DFT results

The band of the Ta-O stretch of OH bonded to Ta (mixed with the bend of OH bonded to Ta; the higher in wavenumber of 2 such; one mode per cell) at the reacting site before the step Ta-O-H* + HfCl4 → Ta-O-HfCl3* + HCl (earlier: TaCl5 binds at O-H and loses Cl as HCl, then H2O replaces the grafted group's Cl with OH, releasing HCl (four times)) on α-cristobalite SiO2(101) with 4.9 single silanols per nm² (1.6 nm² cell) was studied in PBEsol (remark: not checked against measurements; rough, from few k-points), where its infrared band strength per cell, summed over the two in-plane axes equals 170 km/mol.